When Rh3(AsO4)(PO4)2 in Cmcm is calculated with r2SCAN, the modulus of rigidity (G) is 75 GPa and the Young's modulus is 189 GPa.

When delafossite CuGaO2 in R-3m is calculated with the Bethe-Salpeter equation (on r²SCAN's bands), the BSE-calculated electron–hole binding energy of the lowest-lying spin-singlet exciton is 0.274 eV, the energy difference ΔE between the first non-dark singlet state and the lowest singlet state is 249 meV and the singlet–triplet exchange splitting of the lowest exciton is 114.2 meV.

When NiAs-type PtPb is calculated with linear response in r²SCAN, the electron-phonon coupling constant λ (r2SCAN) is 0.74.

When IrPS in Pmn21 (temperature: 300) is calculated with r2SCAN, the c-axis lattice thermal conductivity at 300 K from the Boltzmann transport equation with r2SCAN is 52.72 W/(m K).

When the (0001) surface of NaLuO2 in R-3m is calculated with r2SCAN, the surface energy γ is 1.0 J/m2.

We ran r²SCAN+rVV10 on TlGeTe2 in I4/mcm and found that its cell volume per atom is 31 Å^3/atom.

We ran r²SCAN+rVV10 on HgCd3As2Br2 in P2/m and found that its net magnetic moment μ is 0.0 μ_B/atom.

When half-Heusler TiNiGe (temperature: 300) is calculated with r2SCAN, the r2SCAN Boltzmann-transport lattice thermal conductivity κl along the best-conducting direction at 300 K is 26.16 W/(m K), the r2SCAN-BTE orientationally averaged lattice thermal conductivity at 300 K in the isotopically pure limit is 30.23 W/(m K), the four-phonon contribution to the total scattering rate of heat-carrying phonons at 300 K (BTE, r2SCAN) is 3.9 %, the κ-weighted median phonon MFP (r2SCAN, BTE, 300 K) is 50.2 nm, the r2SCAN phonon thermal conductivity in the a direction at 300 K from Boltzmann transport theory is 26.16 W/(m K) and the BTE-calculated b-direction phonon thermal conductivity κph at 300 K in r2SCAN is 26.16 W/(m K).